Computed values

Calculations on h-BN-like AlN with 33.3% Gd substitution on the cation sublattice, layers constrained to be planar (ε<sub>xx</sub> = ε<sub>yy</sub> = -1% referred to the wurtzite phase's (0001) plane, one SQS realization, Al<sub>32</sub>Gd<sub>16</sub>N<sub>48</sub>) with LDA (remark: not checked against measurements) yield a relative energy with respect to the wurtzite film of 411.5 meV per formula unit.